| Formula | Symmetry | System | Theory | Result |
|---|---|---|---|---|
| orthorhombic Ba$_{2}$Ag$_{3}$Ga | Pmm2 | - | HSE12 | volume 30.1 Å³/atom |
| trigonal MgZn$_{5}$Te$_{6}$ | P3m1 | - | MACE-MPA-0+D3(BJ) (machine-learned potential) | lowest optical phonon at the zone centre (negative if imaginary) 21.88 cm⁻¹ |
| tetragonal Ca$_{2}$CuInS$_{4}$ | I$\bar{4}$2m | - | DFT (PBEsol) | mean electron effective mass 0.23 m_e |
| trigonal Nb$_{4}$TaMo | P$\bar{3}$m1 | - | r2SCAN meta-GGA | density of states within about 0.2 eV of the Fermi level 1.186 states/eV per atom; Drude plasma energy (mean over directions) 7.200 eV; Drude plasma energy (in the basal plane) 7.243 eV; Drude plasma energy (along c) 7.111 eV; resistivity times mean free path, ρλ (mean over directions) 5.726 10⁻¹⁶ Ω m²; resistivity times mean free path, ρλ (in the basal plane) 5.678 10⁻¹⁶ Ω m² |
| tetragonal Na$_{2}$TlNbO$_{4}$ | I$\bar{4}$2m | -3% biaxial (001) strain at constant perpendicular cell length | r2SCAN meta-GGA | lowest optical phonon at the zone centre (negative if imaginary) 35.96 cm⁻¹; mean electronic relative permittivity 3.769; long-wavelength refractive index (mean over directions) 1.942; birefringence (extraordinary less ordinary index) -0.044 |
| cubic WNiCuAl | F$\bar{4}$3m | - | r2SCAN meta-GGA | calculated band gap 0.00 eV |
| orthorhombic Mn$_{2}$FeCo | Pmm2 | at 4 gigapascals | HSE06 hybrid DFT | volume 9.7 Å³/atom |
| tetragonal ReAlSn | P4/nmm | - | DFT (PBEsol) | formation energy 0.01 eV/atom |